Cu (111), bare, reaction HfCl4 → HfCl3* + Cl* at a full inhibitor layer of pyridine (bound by pyridine → C5H4N* + ½ H2; 4.7 per nm²), 1.48 nm² cell; r²SCAN+rVV10 (remark: the inhibitors move aside, over an unknown barrier); reacting Hf-Cl distance at the transition state 3.40 Å; reacting Cl-Cu distance at the transition state 2.62 Å
cubic diamond (carbon), iodine on a lattice site (IC), charge +1; HSE06 hybrid DFT (remark: from a small supercell, whose images affect the defect strongly; the force constants are rough); stretching force constant between I and C (the 3 nearest C) 24.7 eV/Å²; stretching force constant between I and C (the 4th nearest C) 18.5 eV/Å²
OH/NH-terminated β-Si3N4(0001) (6.0 OH/nm², 6.0 NH/nm²), etch step (*N)2(*NH)SiF + HF(g) → (*N)(*NH)SiF2 + *NH (HF breaking the Si-N back bond (to *N)), 1.50 nm² cell; r²SCAN+rVV10 (remark: one edge is a state of the slab's back; the surface is metastable, as it has a lower form); highest occupied level of the slab (before the step, relative to vacuum) -6.56 eV; lowest unoccupied level of the slab (before the step, relative to vacuum) -1.94 eV
fragmentation of adsorbed Al(C2H5)2(CH3O) into Al(C2H5)2 and CH3O adspecies on Al-terminated Al3Ta(110); r²SCAN+rVV10//rev-vdW-DF2 (remark: the same calculation in rev-vdW-DF2 missed its lab check; the top lies below the separated reactants or products); activation barrier from the adsorbed reactant 0.51 eV; energy of the transition state relative to the gas-phase reactant -1.87 eV
bare (0001)-oriented ruthenium surface, C atom (in CO; bonded to O, and to 3 Ru of the surface; one of 2 alike) of reacted Cr(CO)6 (split into C4CrO4 (on Ru) and 2 × CO (on Ru)), coverage 0.99 per nm²; RPBE ΔSCF on r²SCAN+rVV10 geometries (remark: its lab check passed, but had no case like this; other products may be lower); core-level C 1s binding energy (from the Fermi level, calibrated to one measured line) 284.98 eV
amorphous In-Ga-Zn oxide (In:Ga:Zn = 2:1:2), nearest metal to an H on metal at an O vacancy holding one H (charge +1); HSE06 ΔSCF on r²SCAN geometries (remark: not checked against measurements; a learned potential made the glass; without the cell's charged background, about 0.2 eV higher per unit of positive charge); core-level Ga 2p binding-energy shift (relative to its element's mean in the defect-free film, mean over 6 sites where that is Ga) 0.29 eV; core-level Ga 2p binding-energy shift (relative to its element's mean in the defect-free film, lowest of 6 sites where that is Ga) 0.13 eV; core-level Ga 2p binding-energy shift (relative to its element's mean in the defect-free film, highest of 6 sites where that is Ga) 0.47 eV
MoO2Cl2 adsorbed on Si0.5Ge0.5(100)-(2×1), with one Cl on each dimer atom, coverage 0.82 per nm², intact; HSE06-D3//r²SCAN+rVV10 (remark: not checked against measurements; one random arrangement of the alloy; at best metastable, as a reacted form is lower in r2SCAN+rVV10); adsorption energy (negative if bound) -0.48 eV
perovskite-type BaZrO3 in which calcium replaces 1 of the barium atoms in 8 formula units, stress-free, space group Pm, pseudocubic axes a ≤ b ≤ c, single domain at 0 K and fixed strain; r²SCAN+rVV10 with PBEsol's Born charges and ε∞ (remark: this method missed its lab check; the cell is polar, so this may be a frozen ferroelectric's response); mean static permittivity 45.1; static permittivity along a 46.5; static permittivity along b 48.0; static permittivity along c 40.9
bixbyite indium sesquioxide, pair made of interstitial fluorine and substitutional fluorine on the oxygen site (F(i)–F(O)), charge +1, spin 1/2, about C1 symmetry, nucleus: In with 5 O at 2.10 to 2.23 Å and 1 F at 2.16 Å, 2.23 Å from the atom with the most spin; DD-PBE0 on HSE06 geometries (remark: the isotropic part lacks core polarization); isotropic ¹¹⁵In hyperfine coupling a -149 MHz; axial ¹¹⁵In hyperfine coupling b (A∥ = a + 2b) 5.00 MHz
magnesium monoxide (MgO) [Fm-3m], interstitial zinc (Zn(i)); DD-RSH-CAM; distance from the Zn atom to its nearest neighbour, O (charge +2) 1.87 Å; distance from the Zn atom to its nearest neighbour, O (charge +1) 1.91 Å; distance from the Zn atom to its nearest neighbour, O (charge 0) 1.97 Å
an isolated pair of neutral N and I atoms, lowest electronic state found, classical scattering by the repulsive part of the potential, by centre-of-mass energy; scalar-relativistic ωB97M-V (remark: not checked against measurements); momentum-transfer cross section (at 100 eV) 3.16 Å²; momentum-transfer cross section (at 300 eV) 1.82 Å²; momentum-transfer cross section (at 1000 eV) 0.868 Å²; momentum-transfer cross section (at 3000 eV) 0.384 Å²
a-InGaZnO (In:Ga:Zn = 1:3:2), Ga atom (bonded to 4 O; 2.39 Å from the defect) at interstitial H (charge +1; as a hydroxyl; nearest metals Ga at 2.4 Å, Ga at 2.5 Å, Ga at 2.5 Å, Ga at 2.7 Å and In at 3.2 Å); r2SCAN meta-GGA (remark: not checked against measurements; a learned potential made the glass; without the cell's charged background, about 0.2 eV higher per unit of positive charge; with the core hole its sign may differ); initial-state Ga 1s binding-energy shift (relative to its element's mean in the defect-free film) -0.11 eV; initial-state Ga 1s binding-energy shift (relative to the same atom without the defect) 0.41 eV
single gas-phase pair of neutral Zn atoms, lowest electronic state found, relative to the separate atoms; scalar-relativistic PBE0 (remark: not checked against measurements); interaction energy (2 Å apart) 1.675 eV; interaction energy (2.2 Å apart) 0.763 eV; interaction energy (2.4 Å apart) 0.323 eV; interaction energy (2.6 Å apart) 0.111 eV; interaction energy (2.8 Å apart) 0.013 eV
gallium in place of an titanium atom in amorphous Ti42C17N41, mean over sites; r2SCAN meta-GGA (remark: not checked against measurements; a learned potential made the glass; some hops end in hardly any well; some hops differ from the host atom's; sites were chosen for an easy hop of the host's atom); activation energy of the vacancy hop relative to Ti's own (barrier difference less binding) -1.21 eV
ZrCl4 adsorbed on hydroxylated monoclinic HfO2(-111), with 2.3 terminal OH and 2.3 bridging OH per nm², coverage 0.76 per nm², intact; HSE06-D3//r²SCAN+rVV10 (remark: not checked against measurements; at best metastable, as a reacted form is lower in r2SCAN+rVV10; a bond of the surface opens); adsorption energy (negative if bound) -3.27 eV
corundum (aluminium oxide), substitutional bromine on the oxygen site (BrO), net spin 2 μB at charge +3 and 1 μB at charge +2; r2SCAN meta-GGA (remark: one charge is never the lowest (negative U); the spin is unsure; one charge would lose its carrier to a band); mass-weighted displacement ΔQ between the charge states (+3/+2) 1.76 amu^½ Å; largest displacement of an atom between the charge states (+3/+2) 0.15 Å
4H-SiC(0001), with one OH on each top Si atom, reaction O-H* + SiMe3(NMe2) → O-SiMe3* + HNMe2 (SiMe3(NMe2) = (dimethylamino)trimethylsilane), 0.98 nm² cell; r²SCAN+rVV10 (remark: on the hexagonally stacked one of this polytype's two terraces); Bader charge of the reacting Si atom at the transition state 2.99 e; Bader charge of the reacting N atom at the transition state -1.20 e
decomposition step of surface-bound cyclic CCCH2CHCCHCH2CH to cyclic CCCH2CHCCCH2CH plus adsorbed H on Ir(111); optB88-vdW//rev-vdW-DF2 (remark: the same calculation in rev-vdW-DF2 missed its lab check); activation barrier from the adsorbed reactant 0.70 eV
ionizing electron–Y(SH)2 collision in the gas phase that yields the Y(SH) cation, a neutral SH fragment and 2 free electrons; B2GP-PLYP-D3(BJ)//ωB97X-D3(BJ) (remark: not checked against measurements); thermochemical threshold energy at 0 K 9.96 eV
baddeleyite-type TiO2 with 3 Zr for Ti in 8 formula units, one quasi-random cell, stress-free; HSE06 on r²SCAN+rVV10 geometries (remark: not checked against measurements; these methods wrongly put other TiO2 phases below rutile; the baddeleyite-type cell's phonons weren't tested); energy relative to the rutile phase 26.7 meV per formula unit
MgNi2Sn [Fm-3m]; r²SCAN + SOC (remark: not checked against measurements); product ρλ of resistivity and mean free path (constant mean free path) 8.23 ×10⁻¹⁶ Ω m²
B82-Zr2Al [P63/mmc]; RPBE//rev-vdW-DF2; formation energy -0.4 eV/atom
aluminium nitride (AlN) [P6_3mc], recoiling N atom, wurtzite structure, bonded to 4 Al, 192-atom cell at 0 K, kicked about 3° off the line of one of its bonds, towards that neighbour, 3° from pointing at a bonded neighbour, 71° from the c axis, on a line that passes 0.1 Å from the Al atom 1.9 Å ahead, one trajectory after a recoil of 39.1 eV; r²SCAN molecular dynamics; time of the highest potential energy 68.4 fs; distance of the struck atom from its site (at the highest potential energy) 0.85 Å; closest Al-Al approach in the cell 1.84 Å; closest Al-N approach in the cell 1.06 Å; closest N-N approach in the cell 2.06 Å
ruthenium monoaluminide (RuAl) [Pm-3m], in compression along [111], other stresses relaxed; r2SCAN meta-GGA; transverse strain (perpendicular to the load and to [1-10], at 0.8% compressive strain) 0.2 %; transverse strain (perpendicular to the load and to [1-10], at 2% compressive strain) 0.5 %; transverse strain (perpendicular to the load and to [1-10], at 4% compressive strain) 1.0 %; transverse strain (perpendicular to the load and to [1-10], at 6% compressive strain) 1.5 %; transverse strain (perpendicular to the load and to [1-10], at 8% compressive strain) 2.0 %; transverse strain (perpendicular to the load and to [1-10], at 10% compressive strain) 2.5 %
Ge (Fd-3m) doped with 1.85 at.% substitutional Bi (8.1×10²⁰ cm⁻³), periodic array of neutral dopants, at the undoped r2SCAN lattice, no spin-orbit coupling, conduction band edge taken at L; r2SCAN meta-GGA (remark: the same calculation in HSE06 missed its lab check; the sampled k-points may miss some valleys); rise of the absorption edge (undoped host with as many electrons in jellium) 0.513 eV; optical effective mass (undoped host with as many electrons in jellium) 0.176 m_e; unscreened plasma energy (undoped host with as many electrons in jellium) 2.52 eV
low-density non-crystalline InGaZnO4 (mass density 5.53 g/cm³), Ga atom (neighbours O at 1.86, 1.89 and 1.92 Å; H at 1.54 Å; nearest metal Ga at 2.75 Å; 1.54 Å from the defect) at an O vacancy holding one H (charge -1; as H on metal; the missing O was bonded to 3 In and 1 Ga; nearest metals Ga at 1.9 Å, In at 2.6 Å, In at 2.7 Å, In at 3.1 Å and Ga at 3.2 Å); r2SCAN meta-GGA (remark: not checked against measurements; a learned potential made the glass; metals trap two of the electrons, and in HSE06 such forms are almost never as stable as charge +1; includes a lasting rearrangement of the glass; without the cell's charged background, about 0.2 eV higher per unit of positive charge; with the core hole its sign may differ); initial-state Ga 1s binding-energy shift (relative to its element's mean in the defect-free film) 0.47 eV; initial-state Ga 1s binding-energy shift (relative to the same atom without the defect) 0.19 eV
appearance of F⁺ from gaseous WFCl2 under electron impact (co-products: WCl2 + 2 e⁻); r²SCAN-D4//ωB97X-D3(BJ) (remark: not checked against measurements; a ground state's spin is unsure); thermochemical threshold energy at 0 K 23.33 eV
gas-phase reaction Te(iPr)2 + HF → Te(iPr)F + C3H8; ωB97M-V//PBE0-D3(BJ) (remark: not checked against measurements); reaction enthalpy at 298 K 4.1 kJ/mol; Gibbs energy of reaction at 298 K and 1 bar -8 kJ/mol; Gibbs energy of reaction at 500 K and 1 bar -16 kJ/mol; Gibbs energy of reaction at 700 K and 1 bar -24 kJ/mol
Re adatom on freestanding h-BN monolayer with one B vacancy and 3 O substituents on its rim; RPBE on r²SCAN+rVV10 geometries (remark: not checked against measurements; the top is a crossing of two electronic states; a trap on the path costs more to leave; assumes that the spin changes freely); barrier to pass through the sheet from where it lands 1.89 eV
short-circuited CoSi2(111)/HfO2(111)/CoSi2(111) capacitor with a ferroelectric Pca2_1 film and Si-terminated electrodes, 6 cation planes thick, fluorite-type CoSi2 strained to fit the film, abrupt single-domain model, polarization counted from cubic fluorite; LDA on r²SCAN+rVV10 geometries (remark: the same calculation in r2SCAN+rVV10 missed its lab check; the electrode is strained by up to 5.3%; includes any change in the interface's bonding); change in the electron barrier on polarization switching (pointing away from the electrode minus toward it) -0.27 eV
Si(100)-2×1:H, with a single H on every dimer atom, reaction BuSH → SBu* + H* (by S-H scission, opening one of the surface's Si-Si bonds; BuSH = butanethiol), 1.18 nm² cell; optB88-vdW//r²SCAN+rVV10 (remark: not checked against measurements); reaction energy (from the separated reactants to the adsorbed products) -1.01 eV
gas-phase reaction TiF4(thf) → TiF4 + THF, thf: tetrahydrofuran; a collision-limit estimate on r²SCAN-D4//PBE0-D3(BJ) (remark: not checked against measurements); log10 of an upper bound on the high-pressure rate constant in s⁻¹ (200 °C) 10.4; log10 of an upper bound on the high-pressure rate constant in s⁻¹ (300 °C) 11.7; log10 of an upper bound on the high-pressure rate constant in s⁻¹ (400 °C) 12.6